{"formula": "monoclinic ZrO2", "sg": "P2_1/c, monoclinic", "case": "gallium-for-zirconium substitution (Ga_Zr), charge -1", "xc": "r2SCAN", "remark": "such values missed their lab check, which had only other elements", "Zr 3d XPS binding energy shift from the pristine host (initial-state approximation, one atom 3.2 Å away from the defect center) [eV]": -0.28, "Zr 3d binding-energy shift from the defect-free crystal in the initial-state approximation (average of 2 atoms 3.4 Å from the defect center) [eV]": -0.21, "initial-state ΔBE(Zr 3d) w.r.t. perfect crystal (one atom at r = 3.5 Å from defect center, 3rd highest value of 3 site types at this r) [eV]": -0.36, "initial-state ΔEB(Zr 3d) w.r.t. perfect crystal (one atom at r = 3.5 Å from defect center, 2nd highest value of 3 site types at this r) [eV]": -0.27, "Zr 3d binding energy shift from the defect-free crystal in the initial-state approximation, for one atom 3.5 Å from the defect centre (highest value of 3 site types at this distance) [eV]": -0.18, "Zr 3d XPS binding energy shift from the pristine host (initial-state approximation, one atom 3.7 Å away from the defect center) [eV]": -0.33}
{"formula": "ordered Hf0.5Zr0.5O2", "sg": "Pc, monoclinic", "case": "vacancy–hydrogen defect pair (V_Zr–H_i), polar orthorhombic phase, Hf and Zr in alternate (001) planes, charge -3", "xc": "r2SCAN", "remark": "such values missed their lab check, which had only other elements", "Zr 3d XPS binding energy shift from the pristine host (initial-state approximation, one atom 3.3 Å away from the defect center) [eV]": -0.32, "Zr 3d XPS binding energy shift from the pristine host (initial-state approximation, one atom 3.6 Å away from the defect center) [eV]": -0.71}